Simulation summary

a single Co adatom on Co(0001) with Cu in a quarter of its top layer was studied in RPBE (remark: the added element's arrangement is assumed), where its closest Co separation at the energetically most favourable adsorption site equals 2.28 Å, its elevation above the unadsorbed surface's outermost atom at the energetically lowest site equals 1.52 Å, its Bader charge at the preferred adsorption site equals 0.06 e and its abs(ms) of the adatom from Hirshfeld partitioning, lowest-energy adsorption site equals 2.16 μB.